We ran r2SCAN meta-GGA on Ta substituting for Ti (site 1 of 2) in HfZrTi2S8 (Pm) (1 in 4) (remark: doubtful: it includes the strain energy of another functional's geometry) and found that its substitutional energy is 1.12 eV.

We ran PET-OMAD-S (machine-learned potential) on InGa5Al4Sb10 (Pm) and found that its incompressibility is 47 GPa.

We ran DFT (PBE) on a (100)-oriented LaTi2TaO8 surface (I-4m2) (d_slab = 7.1 Å) and found that its mean nearest-neighbour (NN) spacing is 1.878 Å, its slab thickness d between the centres of the outermost atoms is 6.170 Å and its smallest interatomic separation is 1.722 Å.

When a (11-20)-oriented Pb4S3Se surface (R-3m) (d_slab = 10.5 Å) is calculated with PET-MAD-S 1.6 (machine-learned potential), the surface energy per unit area is 0.51 J m-2.

When a (11-20) surface slab of Sb (slab thickness of about 9 Å) is calculated with DFT (PBE), the calculated band gap is 0.00 eV.

We ran PBE+D3(BJ) on a (001)-oriented AuIn2Sb2 surface (P2/c) (d_slab = 11.4 Å) (remark: doubtful: it includes the strain energy of another functional's geometry) and found that its surface energy per unit area is 0.67 J m-2.

We ran PBE+D3 on a 2D slab of BP and found that its IP is 5.11 eV.

When TaMoCN (P-6m2) is calculated with DFT (PBE), the calculated band gap is 0.00 eV.

When a (100)-oriented Al2Cd surface (I4/mmm) (d_slab = 7.6 Å) is calculated with DFT (PBE), the electronic density of states near the Fermi level (within about 0.2 eV) is 0.386 states/eV per atom.

When zincblende SiGe (F-43m) is calculated with DFT (PBEsol), the cell volume per atom is 21.2 Å³/atom.

When In5P3Sb2 (Cm) is calculated with HSE06 hybrid DFT, the calculated E_gap (HOMO-LUMO) is 0.085 eV.

We ran DFT (PBEsol) on a neutral Sc-on-In antisite in Sc2Ni2In (P4/mbm) (30-atom cell) and found that its mean radial shift ⟨Δr⟩ of the defect's first neighbours (negative if inward) is 0.029 Å and its displacement d_max of the most displaced host atom is 0.114 Å.

When TaNbSb2 (P1) is calculated with DFT (PBEsol), the cell parameter a is 6.597 Å, the b-axis lattice constant is 7.375 Å and the unit cell dimension c is 8.275 Å.

When a (010)-oriented PdNiGaAs surface (Pmn21) (d_slab = 16.9 Å) is calculated with DFT-LDA, the work function is 5.03 eV.

When LiBS2 (I-42d) is calculated with PET-OMAD-S (machine-learned potential), the E_form is -0.85 eV/atom.

When Zn6SeS2Te3 (P31m) is calculated with r²SCAN+D4 (remark: doubtful: it includes the strain energy of another functional's geometry), the E_form is -0.68 eV/atom.

When a (0001) surface slab of Fe3Sn (thickness ≈ 8 Å, Ga substituted for the outermost Sn) is calculated with DFT (PBEsol), the net spin moment is 1.69 Bohr magnetons per atom.

We ran DFT-LDA on a (110)-oriented PtNi3 surface (C2/m) (d_slab = 8.8 Å) and found that its work function is 5.10 eV.

When Y2GeSiO7 (Cm) is calculated with DFT (PBE) (remark: doubtful), the hole effective mass (harmonic mean over directions) is 3.008 m0.

We ran r2SCAN meta-GGA on the (11-20) surface of Li2BiNbO6 (R-3) (10.5 Å film) and found that its surface energy per unit area is 1.09 J m-2.

When a (001)-oriented FeSi-type OsSi surface (d_slab = 9.6 Å) is calculated with PW91 (remark: doubtful: it includes the strain energy of another functional's geometry), the surface energy per unit area is 2.62 J m-2.

We ran LAK on a neutral Ag vacancy (site 2 of 2) in Ag (C2/m) (27-atom cell, from the pure elements) (remark: doubtful: it includes the strain energy of another functional's geometry) and found that its defect formation enthalpy ΔH_f is 0.22 eV.

When Cd6SeTe5 (Cm) is calculated with DFT (PBEsol), the cell volume per atom is 33.2 Å³/atom.

We ran HSE06 hybrid DFT on a (0001)-oriented beta-Ge3N4 surface (P63/m) (d_slab = 4.7 Å) and found that its calculated E_g (direct) is 1.315 eV.